DFT results

* Bi4O5Se (space group #12): DFT-PBEsol net magnetization 0.0 μB/atom